Calculated properties

* Ga2 Pb2 S5 [P$\bar{3}$m1]: rev-vdW-DF2 cell volume per atom 21.9 A^3/atom
* O9 Re1 W2 [Cmmm], -0.75% uniaxial strain parallel to [100]: GGA-PBE cell volume per atom 13.9 A^3/atom